With HSE06, we obtain for an O vacancy near the interface of monoclinic ZrO$_{2}$(001) on amorphous SiO$_{2}$ (a-SiO$_{2}$ side, 0.6 Å from interface 1, local coordination 1 Si + 1 Zr) (remark: one site in one model; one charge is only metastable; this method missed its lab check) a thermodynamic transition level ε(-1/-2) referenced to the valence band maximum of monoclinic ZrO$_{2}$ of 5.62 eV, an ε(-1/-2) below the conduction band minimum of monoclinic ZrO$_{2}$ of -0.42 eV, a thermodynamic transition level ε(-1/-2) relative to the valence band maximum of amorphous SiO$_{2}$ of 6.16 eV and a (-1/-2) charge transition level below the CBM of amorphous SiO$_{2}$ of 1.31 eV.